Within r²SCAN, La$_2$Ni$_3$Ir (R$\bar{3}$m) is found to have a shear modulus of 35 GPa and a Young's modulus of 97 GPa.